PBEsol gives HfPdGe in Pnma an atomic volume of 16.4 Å^3/atom.
r2SCAN predicts that Y2NbVSe8 in No. 82 has a ρ of 5.104 g/cm^3, a mean NN distance of 2.456 Å, a lattice constant a of 6.514 Å, a c-axis lattice parameter of 14.62 Å, an average distance from V to its 4 nearest neighbors of 2.296 Å and an average distance from Nb to its 4 nearest neighbors of 2.417 Å.
HSE06 predicts that Te incorporated on the Ca sublattice (TeCa) in cubic pyrochlore Ca2Nb2O7 (1/8 substitution) has a computed maximum bandgap in the neighbourhood of the Fermi energy of 1.261 eV, a computed ε(lowest unoccupied) − ε(highest occupied) of 1.217 eV and a net spin magnetic moment per cell of 2 Bohr magnetons. As measured, undoped Ca2Nb2O7 (phase not stated) has a band gap of 4.3 eV (powder).
r²SCAN+rVV10+SOC gives LuHCl in No. 166 an average DOS within approximately ±0.2 eV of the Fermi level of 0.136 states/eV per atom.